Simulation summary

With PBEsol, we obtain for BaAu2SiS3Se (space group #1) an E_f of -0.82 eV per atom. Calculations on YTaN2O (space group Pmc21) with r2SCAN yield an E_f of -2.25 eV per atom. Calculations on Pt4CuZn3 (space group I4/mmm) with PET-OMat-S (machine-learned potential) yield an E_f of -0.48 eV per atom. Calculations on HgHO (space group #12) with r²SCAN+D3(BJ) yield an E_f of -0.12 eV per atom. Calculations on TaW3Se6Te2 (space group #187) with rev-vdW-DF2 yield an E_f of -0.45 eV per atom. Calculations on CrTiH5 (space group #71) with RPA@PBEsol (remark: doubtful: it includes the strain energy of another functional's geometry) yield an E_f of 0.22 eV per atom. With rev-vdW-DF2, we obtain for AuS2I (space group #20) an E_f of -0.16 eV per atom. Calculations on Pb3SnZn2Te6 (space group #156) with HSE06 (remark: doubtful: it includes the strain energy of another functional's geometry) yield an E_f of -0.33 eV per atom. With PBEsol, we obtain for MgY2O4 (space group #64) an E_f of -3.30 eV per atom. With PET-MAD-S 1.6 (machine-learned potential), we obtain for Sr3Cu2Sn2 (space group #71) an E_f of -0.46 eV per atom. Calculations on In3AlNAs3 (space group #160) with HSE06 (remark: doubtful: it includes the strain energy of another functional's geometry) yield an E_f of -0.08 eV per atom. Calculations on Mn2Fe3Pt2Ni3 (space group #123) with r2SCAN (remark: doubtful) yield an E_f of -0.25 eV per atom. Calculations on Ba2NiF6 (space group #139) with mBEEF (remark: doubtful: it includes the strain energy of another functional's geometry) yield an E_f of -3.55 eV per atom. Calculations on Ti2PdNiGa4 (space group #38) with WC (remark: doubtful: it includes the strain energy of another functional's geometry) yield an E_f of -0.49 eV per atom. With HSE06, we obtain for Ti2MoSi2 (space group P4/mbm) an E_f of -0.80 eV per atom. Calculations on PbSnS3 (space group #63) with HSE06 yield an E_f of -0.46 eV per atom. Calculations on C48H20I4 (space group #2) with r²SCAN+D3(BJ) yield an E_f of 0.01 eV per atom. With PET-OMAD-S (machine-learned potential), we obtain for SrCa2In2As4 (space group P-1) (P-1 order) an E_f of -0.80 eV per atom. With LDA, we obtain for Pb5Se2I6 (space group C2/m) (remark: doubtful: it includes the strain energy of another functional's geometry) an E_f of -0.86 eV per atom. Calculations on RbKCu4Cl4I2 (space group #6) with PBEsol yield an E_f of -0.94 eV per atom. Calculations on PtCu15 (space group #187) with optPBE-vdW yield an E_f of -0.02 eV per atom. Calculations on Be2Hg3SSe4 (space group I-4m2) with PET-MAD-S 1.6 (machine-learned potential) yield an E_f of -0.48 eV per atom. Calculations on LaPd4Zn (space group #187) with LDA (remark: doubtful: it includes the strain energy of another functional's geometry) yield an E_f of -0.61 eV per atom. Calculations on AgCd2InS4 (space group #121) with PET-MAD-S 1.6+D3(BJ) (machine-learned potential) yield an E_f of -0.74 eV per atom. With SCAN, we obtain for Mn2RuZnC (space group #123) (remark: not the ground state; doubtful) an E_f of -0.08 eV per atom. With TM, we obtain for CrZnO2 (space group #166) (remark: doubtful: it includes the strain energy of another functional's geometry) an E_f of -1.49 eV per atom. With BLYP, we obtain for AgBSi4N4 (space group #215) an E_f of 0.96 eV per atom. Calculations on YNi (space group #194) with PBEsol yield an E_f of -0.34 eV per atom. With SCAN, we obtain for BaAgAuSiTe3Se (space group #1) (remark: doubtful: it includes the strain energy of another functional's geometry) an E_f of -0.66 eV per atom. Calculations on Rh5Ni3 (space group #119) with HSE06 (remark: doubtful: it includes the strain energy of another functional's geometry) yield an E_f of -0.05 eV per atom. With RPA@r²SCAN, we obtain for Nb4GaC2As (space group P-6m2) an E_f of -0.68 eV per atom. With BEEF-vdW, we obtain for TaMn2Ga (space group #225) an E_f of -0.20 eV per atom.